Simulation summary

Formula, Space group, Case, Theory, Remark, Result
rutile TiO2, P42/mnm, "Rh on Ti's site, net spin 2 μB at charge +1 and 1 μB at charge 0, in a metastable form at charge +1 and 0", DD-r2SCAN, depends on the cell's size; the host also self-traps holes; such values missed their lab check, "vertical PL energy, valence band hole captured by the defect at q = 0 0.25 eV; vertical photoionization energy for hole emission from charge state +1 1.61 eV"
transition state for F diffusion into Si/Ti-terminated TiSi(210), -, "axes b < c < a, 1.0 F atoms/nm², between its most stable site up to 2.15 Å deep and that 2.15 to 4.3 Å deep", rev-vdW-DF2, the saddle leads to a state with a displaced host atom, "frequency ν of the softer of the two F vibrations perpendicular to the diffusion path, host held fixed 414 cm⁻¹; F vib. freq. (fixed host, higher of 2 modes ⊥ to path) 454 cm⁻¹"
one additional F atom incorporated in an amorphous W64B20N16 matrix, -, "averaged over supercells, no ZPE correction", PBEsol on rescaled r2SCAN geometries, "not checked against measurements; a site's energy may be too low, if the glass itself settled; a most stable site has a host atom moved to another place, and a lower one may have been missed; one hop may have a higher saddle; a cell of the glass isn't fully settled; the settled glass's own saddles weren't calculated, which makes the barrier unsure; an unconverged hop may be higher; leaves out a cell with no converged saddle; for H in metallic glasses such barriers are mostly above the measured ones; a learned potential made the glass", activation energy for diffusion Qd 3.29 eV
"HfO2 (amorphous, 6.7 surface F per nm²)", -, "surface Hf atom (bonded to 3 O and 4 F, and to N of the adsorbate; 2.7 Å below the adsorbate-free surface's top heavy atom) beside intact adsorbed N2, at a coverage of 0.84/nm²", PBEsol ΔSCF on r2SCAN+rVV10 geometries, "its lab check passed, but had no case like this; one small patch, and a learned potential made the glass; the surface is metastable, as it has a lower form; its calibration, in a metal, may not carry over; less sure for a transition metal in a compound", "Hf 4f7/2 BE (vs. E_vac of the adsorbate-free surface, one-point calibration to experiment) 22.43 eV"
amorphous gallium zinc oxide with an atomic Ga:Zn ratio of 1:5, -, "O atom (bonded to 4 Zn; 3.21 Å from the defect) at an O vacancy (charge 0; the missing O was bonded to 4 Zn; nearest metals Zn at 1.3 Å, Zn at 1.7 Å, Zn at 1.8 Å, Zn at 2.9 Å and Zn at 3.5 Å)", HSE06 on r2SCAN geometries, such values missed their lab check; a learned potential made the glass, C_Q(¹⁷O) 0.77 MHz
clean Al(111), -, "ordered monolayer of the amine C4H11N (R-NH2 → RNH2*, R = butyl), 4.84 molecules/nm², 1 per cell", rev-vdW-DF2, this kind of calculation missed its lab check; such tilts were far too large, tilt angle of the tails relative to the surface normal 34 degrees
RuSi, Pm-3m, Cu migration by the interstitial mechanism, r2SCAN meta-GGA, -, Bader charge on Cu at the saddle point -0.55 e; μ(Cu) at the transition state 0 μ_B; relaxation volume at the saddle point 21.7 Å3; minimum Cu-Si distance at the transition state 2.00 Å; minimum Cu-Ru distance at the transition state 2.25 Å
water-induced splitting of the B(OH)2-OSi(OH)3 cluster (borosilicate glass model) at its B-O linkage in aqueous medium, -, "associative pathway in pure water, 2 extra explicit H2O", LC-ωPBE-D3(BJ)/SMD//B3LYP-D4, "this method missed its lab check; in ωB97M-V/SMD it lies below a neighboring minimum, so is no barrier from that side", "Gibbs free energy change at 25 °C from the isolated reactants to the third transition state (transfer of hydrogen) 59.7 kJ/mol; ΔG(TS4) vs. separated reactants (B-O breaks, H transfer, 25 °C) 60.6 kJ/mol"
amorphous indium gallium oxide with an atomic In:Ga ratio of 3:1, -, "O atom (bonded to 4 In; 3.30 Å from the defect) at an O vacancy (charge 0; the missing O was bonded to 3 In and 1 Ga; nearest metals In at 1.5 Å, In at 2.4 Å, Ga at 2.5 Å, In at 2.6 Å and In at 2.8 Å)", LAK on r2SCAN geometries, such values missed their lab check; a learned potential made the glass; it may ionize in a larger cell; includes a lasting rearrangement of the glass, C_Q(¹⁷O) 1.38 MHz
InAl7N8, Cm, "Re on In's site, an ordered alloy", DD-RSH-CAM, "spin-orbit coupling matters here, and is left out; less sure for a partly filled d or f shell", (4+/3+) thermodynamic transition level above the valence band edge 0.50 eV; (4+/3+) thermodynamic transition level below the conduction band edge 4.71 eV; (3+/2+) thermodynamic transition level above the valence band edge 0.92 eV; (3+/2+) thermodynamic transition level below the conduction band edge 4.29 eV; (2+/+) thermodynamic transition level above the valence band edge 2.87 eV; (2+/+) thermodynamic transition level below the conduction band edge 2.35 eV
isolated gold adatom on the (111) surface of platinum subjected to 3% tensile biaxial strain, -, -, RPBE, not checked against measurements, lowest hopping diffusion barrier 0.221 eV
transition state of the gas-phase ligand exchange Al(CH3CH(CH3)O)(CH3)2 + GeH4 → AlH(CH3)2 + GeH3OCH(CH3)2, -, singlet-state reaction, ωB97X-D3(BJ), -, Al···O separation in the bond undergoing cleavage 1.81 Å; bond order (Mayer) of the Al–O bond undergoing cleavage 0.69; Ge···H separation in the bond undergoing cleavage 1.76 Å; bond order (Mayer) of the Ge–H bond undergoing cleavage 0.51; d(Al–H) of the forming bond 1.74 Å; Mayer bond index for the forming Al-H bond 0.41
amorphous indium zinc oxide with an atomic In:Zn ratio of 1:5, -, "O atom (bonded to 1 In and 3 Zn; 2.81 Å from the defect) at interstitial H (charge -1; as H on metal; nearest metals Zn at 1.6 Å, Zn at 1.8 Å, Zn at 2.2 Å, Zn at 3.3 Å and Zn at 3.3 Å)", LAK on r2SCAN geometries, such values missed their lab check; a learned potential made the glass; usually not the lowest form at this charge; includes a lasting rearrangement of the glass, C_Q(¹⁷O) -1.66 MHz
Si dangling bond (backed by three C) with added NH2 near the interface of SiO2 on the polar faces of 4H-SiC (model 3), -, "distance from interface 1 0.7 Å, within 4H-SiC, (0001) Si-face in contact with SiO2", HISS, "one site in one model; the site was built around H, so may be tight; a lower structure may be missing; its depth differs with its charge; not checked against measurements", "passivation reaction energy (negative if exothermic) exchanging atoms with N2 molecules and H2 molecules (Fermi level at mid-gap of 4H-SiC) -3.17 eV; NH3-based passivation reaction energy with 1/2 H2 by-product (negative if exothermic), Fermi energy at mid-gap of 4H-SiC -1.94 eV"
silver at the coincidence-lattice interface between Mo(110) and the Si-terminated (111) face of cubic 3C-SiC, -, "one solute per 0.84 nm² of interface, lattice-matched at 6:5 surface cells with a 19.5° twist, mismatch strain of 2.3% and 0.2% taken up by SiC", r2SCAN meta-GGA, "this method missed its lab check; an idealized interface, with no sites tried inside the SiC; includes a transfer of charge that parted faces wouldn't have", "change in ideal work of separation per segregant atom, Rice-Wang thermodynamic model, segregant on the SiC fracture surface (negative if embrittling) -0.96 eV; solute effect on work of separation, ΔW_sep per unit area, solute on the SiC cleavage surface -0.18 J/m^2"
single Ru atom adsorbed on monolayer 1T-HfSe2, -, -, DFT (PBEsol), the same calculation in r2SCAN+rVV10 missed its lab check on barriers; assumes that the spin changes freely along the path, lowest hopping diffusion barrier 0.609 eV
CHCCH adsorbed on the Hf/N termination of HfN(100), -, -, r2SCAN+rVV10//rev-vdW-DF2, the same calculation in rev-vdW-DF2 missed its lab check, ΔE_form (ref. CH4(g) and H2(g)) 3.97 eV
H3O⁺-mediated Ge–Si bond hydrolysis in Ge(OH)3–SiH3 (SiGe cluster model) in aqueous solution, -, "with 3 extra water molecules treated explicitly, 1 mol L⁻¹ etchant, via a dissociative pathway", ωB97M-V/C-PCM//B3LYP-D4, "this method missed its lab check; no saddle was found, so a constrained structure stands in for it; probably too high, as the hydronium must stay beside the bond", ΔG(separated reactants → TS2) for Ge–O bond formation with transfer of H at 25 °C 175.3 kJ/mol
diffusion of the Al self-interstitial along the coincidence interface of Al3Sc(111) with Ru(0001), -, "coincidence lattice with 3:13 surface cells, θ = 16.1°, ε(Ru) = 2.7%, 2.7%", DFT (PBEsol), "the same calculation in r2SCAN missed its lab check; an idealized interface; may depend on the cell's width; metastable, as the host can rebuild around the defect", "migration activation energy Ea,m parallel to [10-1] 1.07 eV; migration activation energy Ea,m parallel to [-12-1] 1.07 eV; lowest activation energy for migration along the boundary minus that in the bulk 1.04 eV; migration barrier in the easiest direction minus the bulk's, plus the segregation energy -0.61 eV"
α-quartz SiO2(10-10) with 7.6 vicinal silanols per nm², -, "C atom (bonded to 3 H and Al; C-Al 1.98 Å; one of 2 alike) of intact adsorbed AlMe3, at a coverage of 0.76/nm²", PBEsol ΔSCF on r2SCAN+rVV10 geometries, "its lab check passed, but had no case like this", "C 1s BE (vs. E_vac of the adsorbate-free surface, one-point calibration to experiment) 288.82 eV"
H-passivated AlN(0001) (2×2) surface with N adatoms, -, "reaction Ga(C2H5)3(g) + H* → Ga(C2H5)2* + C2H6(g) (exchange with a surface group; the molecule's C atom bonds to the surface group's H atom, and the rest of the molecule stays on the surface) at a surface N adatom, 1.00 nm² surface cell", r2SCAN+rVV10, not checked against measurements; a higher saddle may lie on the way; a lower path may exist; the saddle covers only a later part of the step; the saddle covers only part of the step, "Ea,rev (from adsorbed products) 0.71 eV"
gas-phase dissociative electron attachment e⁻ + LaCl2(NHtBu) → LaCl2 + NHtBu⁻, -, -, PBE0-D3(BJ)//ωB97X-D3(BJ), not checked against measurements, thermodynamic threshold energy at 0 K 3.27 eV
MoS2, -, "recoiling Mo atom, 2H polytype, bonded to 6 S, 150-atom cell at 0 K, at r2SCAN+rVV10's lattice, kicked about 3° off [-1010], 38° from pointing at a bonded neighbour, on a line that passes 1.5 Å from the S atom 1.9 Å ahead, one trajectory after a recoil of 42.8 eV", r2SCAN molecular dynamics, -, excess potential energy over the defect-free crystal at t = 69.65 fs 33.71 eV; excess potential energy over the defect-free crystal at t = 102.13 fs 29.59 eV; excess potential energy over the defect-free crystal at t = 153.04 fs 27.22 eV; excess potential energy over the defect-free crystal at t = 228.46 fs 26.37 eV; excess potential energy over the defect-free crystal at t = 340.56 fs 27.43 eV; excess potential energy over the defect-free crystal at t = 512.82 fs 24.41 eV
Mn diffusion along the Σ13 (510)[001] symmetric tilt grain boundary in fcc Cu, -, -, RPBE, the same calculation in r2SCAN missed its lab check, "vacancy-mediated migration barrier of substitutional Mn on Cu sites along [001], as an Mn–vacancy pair 1.00 eV; vacancy-mediated migration barrier of substitutional Mn on Cu sites along [1-50], as an Mn–vacancy pair 1.41 eV; migration activation energy Em of interstitial(cy) Mn parallel to [001] 0.65 eV; migration activation energy Em of interstitial(cy) Mn parallel to [1-50] 1.69 eV"